Calculated properties

compound  symmetry  case  theory  remark  formation energy [eV]  lab value
Hf2SSe2Te  P3m1  V_Te⁰, 24-atom supercell, +1.2% in-plane biaxial strain, (0001)-oriented in the ordered crystal's frame, pure-element reservoirs  PET-OMat-S (machine-learned potential)  doubtful: it includes the strain energy of another functional's geometry  2.28  -
GeSi2N4  Pm  V_Ge⁰ (site 2 of 2), pure-element reservoirs, 28-atom supercell  SevenNet-0 (machine-learned potential)  -  8.41  -
Hf4SnGeSi2O16  P-4m2  neutral O vacancy (site 3 of 4), 24-atom cell, from the pure elements  TPSS  doubtful: it includes the strain energy of another functional's geometry  3.20  -
Nb2W2SSe7  P3m1  V_Se⁰ (site 4 of 7), pure-element reservoirs, 48-atom supercell  DFT (r2SCAN)  doubtful: it includes the strain energy of another functional's geometry  2.08  -
CrSi2  P6422  neutral Si-on-Cr antisite, 27-atom cell, Cr-rich  LAK  doubtful: it includes the strain energy of another functional's geometry  4.91  -
SnSi4C  P3m1  neutral Sn-on-Si antisite (next to 1 Si and 3 Sn), under -1.6% of biaxial strain in the (0001) plane (on the ordered crystal's own axes), 24-atom cell, from the pure elements  DFT-LDA  doubtful: it includes the strain energy of another functional's geometry  0.51  -
antiperovskite Ti3AlC  -  V_Al⁰, pure-element reservoirs, 35-atom supercell  DFT (PBEsol)  -  3.96  -
Sr2NbTiO6  P4/mmm  V_Sr⁰, pure-element reservoirs, 30-atom supercell  DFT-LDA  doubtful: it includes the strain energy of another functional's geometry  4.64  -
Pb3S2Se  I4/mmm  V_S⁰, pure-element reservoirs, 30-atom supercell  DFT (PBEsol)  -  2.20  -
Be4HfTi3Si4  P2/m  V_Si⁰ (site 2 of 2), pure-element reservoirs, 24-atom supercell  MACE-MPA-0 (machine-learned potential)  -  2.55  -
In3P2As  Imm2  P_In⁰ (next to 1 As and 3 P), pure-element reservoirs, 30-atom supercell  DFT (r2SCAN)  doubtful: it includes the strain energy of another functional's geometry  2.78  -
ordered AlP0.5Sb0.5  P3m1  Al_i⁰, pure-element reservoirs, 36-atom supercell  DFT (PBEsol)  doubtful  1.88  -
BaSnF4  -  V_Ba⁰ in a sheet, pure-element reservoirs, 24-atom supercell  DFT (PBEsol)  doubtful  9.35  -
ordered SnBr0.5I1.5  P3m1  V_Sn⁰ (next to 6 I), pure-element reservoirs, 24-atom supercell  optB88-vdW  doubtful: it includes the strain energy of another functional's geometry  2.32  -
ScSi2TaO8  I-4m2  V_Si⁰ (site 1 of 2), pure-element reservoirs, 36-atom supercell  DFT-LDA  doubtful: it includes the strain energy of another functional's geometry  11.97  -
Ti3NbN4  P4/mmm  V_N⁰ (next to 4 Nb and 2 Ti), pure-element reservoirs, 32-atom supercell  MACE-MPA-0 (machine-learned potential)  -  1.21  -
CdAs2O6  P-31m  As_i⁰, pure-element reservoirs, 27-atom supercell  DFT (PBE)  -  4.17  -
ordered CdS0.5Se0.5  P4/mmm  S_Se⁰, pure-element reservoirs, 32-atom supercell  DFT (PBE)  doubtful: it includes the strain energy of another functional's geometry  -0.30  -
Sn3S5Se  P3m1  Se_S⁰ (site 1 of 5), pure-element reservoirs, 36-atom supercell  r2SCAN+D3(BJ)  doubtful: it includes the strain energy of another functional's geometry  0.26  -
2H β-GaSe  -  Cu_i⁰, in the gallium-rich limit, using a cell of 32 atoms  MACE-MPA-0+D3(BJ) (machine-learned potential)  -  1.08  -
BC8 Si  -  V_Si⁰, pure-element reservoirs, 32-atom supercell  GFN1-xTB (tight binding)  -  1.33  Si (Fd-3m): vacancy formation energy = 3.6 eV (EPR)
In3Ga3PAs5  R3  neutral As vacancy (site 3 of 3), 24-atom cell, from the pure elements  PET-MAD-S 1.6 (machine-learned potential)  -  3.28  -
TaSi2  P3112  V_Ta⁰, in the tantalum-rich limit, using a cell of 27 atoms  DFT (PBEsol)  -  3.59  -
Hf2SSeTe2  Cm  V_Se⁰ (site 1 of 2), pure-element reservoirs, 24-atom supercell  PET-MAD-S 1.6 (machine-learned potential)  doubtful: it includes the strain energy of another functional's geometry  4.16  -